DFT results

Crystal & Symmetry & Method & Heat of formation [eV/atom] \\
\hline
FePdNi2 & R3m & MACE-MPA-0 (machine-learned potential) & 0.1 \\